a-HfO2 with an OH site density of 6.7 sites/nm², H2O adsorbed on a full inhibitor layer of acetic acid (bound by AcOH + OH* → C2H3O2* + H2O; 6.7 per nm²), 1.19 nm² periodic slab, gas held at 10 Pa | transition-state theory on rev-vdW-DF2//r2SCAN+rVV10 (remark: r2SCAN+rVV10 missed its lab check on layers' densities and losses; one patch of a glass that a learned potential made) | log10 of the equilibrium fractional coverage by the intact molecule, ignoring reactions (250 °C) -6.9
NH2/H-terminated Si(100)-(2×1) (one of each per dimer, all NH2 on the same side of the dimer row), reaction N-H* + Hf(MeCp)2Me(OMe) → N-Hf(MeCp)2(OMe)* + CH4 (Hf(MeCp)2Me(OMe) = methoxo(methyl)bis(methylcyclopentadienyl)hafnium), 1.18 nm² periodic slab, gas held at 10 Pa | transition-state theory on optB88-vdW//r2SCAN+rVV10 (remark: r2SCAN+rVV10 missed its lab check on sticking probabilities; crowded by its periodic images) | Arrhenius activation energy of the reaction from the adsorbed state (250 °C) 1.03 eV | log10 of the rate constant of the reaction from the adsorbed state in s⁻¹ (250 °C) 1.6
Ru (0001), bare, reaction HfCl4 → HfCl3* + Cl* at a full inhibitor layer of 1-hexene (bound by BuCHCH2 → C6H11* + ½ H2; 4.4 per nm²), 1.57 nm² periodic slab, gas held at 10 Pa | transition-state theory on optB88-vdW//r2SCAN+rVV10 (remark: not checked against measurements; from a constrained structure, not a true saddle; the inhibitors move aside, over an unknown barrier; the product can fall back, so it assumes a further step that takes 1 s; the top may be a constrained point on the way into the layer; with estimated vibrations) | log10 of the net rate per site in s⁻¹, ignoring competing reactions (150 °C) -10.8 | log10 of the net rate per site in s⁻¹, ignoring competing reactions (250 °C) -11.2 | log10 of the net rate per site in s⁻¹, ignoring competing reactions (350 °C) -11.5
bare TiN(100) surface, reaction [C4H9S]* + Si2Cl6 → Cl* + [C4H9S]Si(SiCl3)Cl2 at a full inhibitor layer of butanethiol (bound by BuSH → C4H9S* + ½ H2; 5.6 per nm²), less one molecule per cell,, 1.78 nm² periodic slab model | r2SCAN+rVV10 (remark: not checked against measurements; other bonds change too; the reference layer relaxed to a lower form) | reaction energy (from the separated reactants to the adsorbed products) 0.14 eV | reaction energy (from the separated reactants to the separated products) 0.78 eV
Cu (111), bare, reaction Ru(tmm)(CO)3 → Ru(tmm)(CO)2* + CO* (Ru(tmm)(CO)3 = tricarbonyl(trimethylenemethane)ruthenium) at a full inhibitor layer of 1,3-diisopropylimidazol-2-ylidene (bound by IiPr → IiPr*; 1.3 per nm²), 1.48 nm² periodic slab, gas held at 10 Pa | transition-state theory on r2SCAN+rVV10 (remark: not checked against measurements; from a constrained structure, not a true saddle; the inhibitors move aside, over an unknown barrier; the product can fall back, so it assumes a further step that takes 1 s; the top may be a constrained point on the way into the layer; with estimated vibrations) | log10 of the net rate per site in s⁻¹, ignoring competing reactions (150 °C) -6.7 | log10 of the net rate per site in s⁻¹, ignoring competing reactions (250 °C) -7.6 | log10 of the net rate per site in s⁻¹, ignoring competing reactions (350 °C) -8.5
amorphous Si3N4 with 4.3 NH2 and 4.3 NH per nm², reaction N-H* + Ru(EtCp)2 → N-Ru(EtCp)* + EtCpH (Ru(EtCp)2 = bis(ethylcyclopentadienyl)ruthenium) at a full inhibitor layer of pinacolborane (bound by HBpin + H* → BC6H12O2* + H2; 1.7 per nm²), 1.16 nm² cell, gas at 10 Pa | transition-state theory on rev-vdW-DF2//r2SCAN+rVV10 (remark: not checked against measurements; its edge-sharing tetrahedra may be unusually reactive; one patch of a glass that a learned potential made; the slab has a lower form; with estimated vibrations) | Arrhenius activation energy of the reaction from the adsorbed state (250 °C) 2.51 eV | log10 of the rate constant of the reaction from the adsorbed state in s⁻¹ (250 °C) -11.3 | log10 of the reverse rate constant in s⁻¹ (250 °C) 10.1 | Arrhenius activation energy of desorption of the gaseous product (250 °C) 0.87 eV | log10 of the rate constant of desorption of the gaseous product in s⁻¹ (250 °C) 10.0 | log10 of the reaction probability per collision (250 °C) -24.7
(101) face of α-cristobalite (SiO2) bearing 4.9 chlorine atoms per square nanometer, reaction MoCl5 → MoCl4* + Cl* (opening one of the surface's Si-O bonds), 1.63 nm² periodic slab model | HSE06-D3(BJ)//r2SCAN+rVV10 (remark: not checked against measurements) | reaction energy (from the separated reactants to the adsorbed products) 1.23 eV
NH2/NH-terminated a-Si3N4 (4.3 and 4.3 nm⁻², respectively) versus OH-terminated a-SiO2 (4.1 nm⁻²), initial uptake of bis(acetylacetonato)dicarbonylruthenium with no inhibitor, precursor pressure of 10 Pa | transition-state theory on optB88-vdW//r2SCAN+rVV10 (no better than guessing on published processes) (remark: r2SCAN+rVV10 missed its lab check on sticking probabilities; first steps on ideal surfaces, not a film's selectivity; one patch of a glass that a learned potential made; the slab has a lower form; this approach missed its lab check on selectivity; uptake on Si3N4 may be too low; uptake on SiO2 is rough) | log10 of the uptake rate on Si3N4 over that on SiO2 (250 °C) -0.3 | log10 of the uptake rate on Si3N4 over that on SiO2 (350 °C) -0.2
a-Al2O3 with an OH site density of 7.2 sites/nm², reaction [C8H17O3P]H* + MoCl5 → [C8H17O3P]MoCl4* + HCl at a full inhibitor layer of octylphosphonic acid (bound by OctPO3H2 → OctPO3H2*; 4.5 per nm²), less one molecule per cell,, 1.11 nm² periodic slab model | HSE06-D3(BJ)//r2SCAN+rVV10 (remark: not checked against measurements; from a constrained structure, not a true saddle; one patch of a glass that a learned potential made; the products lie above the transition state; the reference layer relaxed to a lower form; the slab has a lower form) | transition-state energy (relative to the separated reactants) -0.62 eV
W (110), bare, reaction [C2H3O2]* + MoO2(acac)2 → acac* + [C2H3O2]MoO2(acac)* (MoO2(acac)2 = bis(acetylacetonato)dioxomolybdenum) at a full inhibitor layer of acetic acid (bound by AcOH → C2H3O2* + ½ H2; 7.4 per nm²), 1.48 nm² periodic slab, gas held at 10 Pa | transition-state theory on optB88-vdW//r2SCAN+rVV10 (remark: not checked against measurements; a surface atom is drawn up, over an unknown barrier; from a constrained structure, not a true saddle; with estimated vibrations) | log10 of the rate constant of the reaction from the adsorbed state in s⁻¹ (250 °C) -55.1
bare Mo(110), reaction Mo(CO)6 → Mo(CO)5* + CO* at a full inhibitor layer of butanethiol (bound by BuSH → C4H9S* + ½ H2; 5.9 per nm²), less one molecule per cell,, 1.54 nm² cell, gas at 10 Pa | transition-state theory on r2SCAN+rVV10 (remark: not checked against measurements; from a constrained structure, not a true saddle; the inhibitors move aside, over an unknown barrier; the top may be a constrained point on the way into the layer; the top of the way in, as none of the reaction's own was located; with estimated vibrations) | Arrhenius activation energy of the reaction from the adsorbed state (250 °C) 1.76 eV | log10 of the prefactor of the reaction from the adsorbed state in s⁻¹ (250 °C) 12.1 | log10 of the rate constant of the reaction from the adsorbed state in s⁻¹ (250 °C) -4.9 | log10 of the reverse rate constant in s⁻¹ (250 °C) -14.7 | log10 of the reaction probability per collision (250 °C) -17.5
a-WO3 with 4.1 OH/nm² (W native oxide model), HfCl4 adsorbed on a full inhibitor layer of 3-hexyne (bound by hexyne + H* → C6H11*; 2.7 per nm²), 1.46 nm² periodic slab model | transition-state theory on r2SCAN+rVV10 (remark: not checked against measurements; one patch of a glass that a learned potential made; with estimated vibrations) | Arrhenius activation energy of molecular desorption (250 °C) 0.62 eV | log10 of the prefactor of molecular desorption in s⁻¹ (250 °C) 17.8 | log10 of the rate constant of molecular desorption in s⁻¹ (150 °C) 10.4 | log10 of the rate constant of molecular desorption in s⁻¹ (250 °C) 11.8 | log10 of the rate constant of molecular desorption in s⁻¹ (350 °C) 12.8
hydroxylated monoclinic ZrO2(-111), with 4.5 bridging OH per nm², carrying the product of O-H* + Ru(dmpd)2 → O-Ru(dmpd)* + Hdmpd, reaction Ru(dmpd)* + H2 → RuH* + Hdmpd, 1.33 nm² periodic slab model | ωB97M-V//r2SCAN+rVV10 (remark: not checked against measurements; the precursor's own reaction is doubtful) | transition-state energy (relative to the separated reactants) 0.52 eV | reaction energy (from the separated reactants to the adsorbed products) 0.14 eV | reaction energy (from the separated reactants to the separated products, with the surface annealed) 2.98 eV
native oxide of Co metal (wurtzite CoO(0001) model, 5.7 bridging OH groups per nm²), reaction Mo(C6H6)2 → C12H11Mo* + H* (by C-H scission), 1.40 nm² periodic slab model | r2SCAN+rVV10 | length of the new H-O bond in the product 0.98 Å | length of the new C-Co bond in the product 1.94 Å